PET-OMat-S (machine-learned potential) run on Nb₃CrAl₂Si₂ [P3m1, No. 156] finished: bulk modulus = 133 GPa
PET-OMat-S (machine-learned potential) run on MgTaCo2 [Fm-3m] finished: bulk modulus = 165 GPa
PBEsol run on CuNbO₃ [C2/m, No. 12] finished: bulk modulus = 46 GPa
r²SCAN run on V₅WRu₄ [P4/mmm, No. 123] finished: bulk modulus = 269 GPa
PET-MAD-S 1.6 (machine-learned potential) run on Mg2Hg2SSe3 [P3m1] finished: bulk modulus = 48 GPa
r²SCAN run on beta-RbCuC₂ finished: bulk modulus = 33 GPa
PET-OMat-S+D3(BJ) (machine-learned potential) run on K5AgAs2 [R-3m], on the lattice of Rb5AgAs2 finished: bulk modulus = 11 GPa
SevenNet-l3i5 (machine-learned potential) run on CdZn₃PbO₆ [R3m, No. 160] finished: bulk modulus = 120 GPa
PBEsol run on NaAg3HfTe4 [P-43m] finished: bulk modulus = 32 GPa
PET-MAD-S 1.6 (machine-learned potential) run on Sc4Te3Se [Fm-3m] (remark: doubtful) finished: bulk modulus = 71 GPa
r²SCAN run on K2Pd [P6/mmm] finished: bulk modulus = 17 GPa
rVV10 run on SbAsTe₃ [C2/m, No. 12] finished: bulk modulus = 36 GPa
HSE06 run on SrZnGe₂O₆ [R3̄, No. 148] finished: bulk modulus = 117 GPa
r²SCAN run on TiNi₂Zn [P4/mmm, No. 123] finished: bulk modulus = 168 GPa
MACE-MPA-0 (machine-learned potential) run on Mn₃Fe₃Ga₂ [Pmmm, No. 47] finished: bulk modulus = 129 GPa
SevenNet-0 (machine-learned potential) run on V6AlSn [Pm-3] finished: bulk modulus = 144 GPa